Computed values

r²SCAN+rVV10 run on monoclinic P21/c ZrO2 doped with 3.12% Te on the cation sites, cell and ions relaxed to zero stress, single Zr31TeO64 SQS cell finished: mean Born effective charge of Te = 5.49 e, mean Born effective charge of Zr = 5.32 e, mean Born effective charge of O = -2.66 e